{"formula": "surface decomposition of SiF2I* to SiF2* + I* on the Si termination of Mo3Si(110)", "xc": "harmonic transition-state theory on optB88-vdW//rev-vdW-DF2", "remark": "the same calculation in rev-vdW-DF2 missed its lab check on barriers", "log10 of the forward rate constant in s⁻¹ (200 °C)": 10.2, "log10 of the forward rate constant in s⁻¹ (300 °C)": 10.6, "log10 of the forward rate constant in s⁻¹ (400 °C)": 11.0, "log10 of the backward rate constant in s⁻¹ (300 °C, per site at unit coverages)": 12.2}
{"formula": "Langmuir–Hinshelwood step EtCp_ad + O_ad → cyclo[C(CHCH3)CHCHCHCH]_ad + OH_ad on Rh(111)", "xc": "harmonic transition-state theory on RPBE//rev-vdW-DF2", "remark": "the barrier may be too low, as DFT didn't follow the whole path", "log10 of the forward rate constant in s⁻¹ (200 °C, per site at unit coverages)": 3.3, "log10 of the forward rate constant in s⁻¹ (300 °C, per site at unit coverages)": 5.0, "log10 of the forward rate constant in s⁻¹ (400 °C, per site at unit coverages)": 6.2, "log10 of the backward rate constant in s⁻¹ (300 °C, per site at unit coverages)": 5.0}
{"formula": "CH3NC(CH3)NCH* dissociation into CH3CNCH3* and HCN* on Ru(10-11)", "xc": "harmonic transition-state theory on optB88-vdW//rev-vdW-DF2", "remark": "the same calculation in rev-vdW-DF2 missed its lab check on barriers", "log10 of the forward rate constant in s⁻¹ (200 °C)": 6.2, "log10 of the forward rate constant in s⁻¹ (300 °C)": 7.3, "log10 of the forward rate constant in s⁻¹ (400 °C)": 8.1, "log10 of the backward rate constant in s⁻¹ (300 °C, per site at unit coverages)": 3.2}
{"formula": "reaction CH3NCH2* + O* → CH3NCH* + OH* on the Cu(111) surface", "xc": "harmonic transition-state theory on RPBE//rev-vdW-DF2", "remark": "a lower minimum lies just before the saddle", "log10 of the forward rate constant in s⁻¹ (200 °C, per site at unit coverages)": 4.2, "log10 of the forward rate constant in s⁻¹ (300 °C, per site at unit coverages)": 5.7, "log10 of the forward rate constant in s⁻¹ (400 °C, per site at unit coverages)": 6.7}